| crystal | space group | theory | result |
|---|---|---|---|
| Y2ScAg | P4/mmm | r2SCAN meta-GGA | formation energy -0.11 eV/atom |
| B4 Dy1 Os1 | Pbam | r2SCAN meta-GGA | colour CIELAB (L*) 69; colour CIELAB (a*) 0.00; colour CIELAB (b*) -2; colour CIELAB (C*) 2 |